Calculations on the etch step (*Ge)2Ge(OH)2 + H2O(g) + NH3(g) → (*Ge)Ge(OH)3 + *GeH + NH3(g) (H2O breaking the Ge-Ge back bond, with NH3 as the proton's relay; once the site has reacted with 1 H2O) on Ge(100)-(2×1):H with one H per dimer atom (1.28 nm² supercell) with r2SCAN+rVV10 yield a change in the cell's outward dipole (after the step, with any gaseous product gone, from the surface before the step) of -0.02 e Å.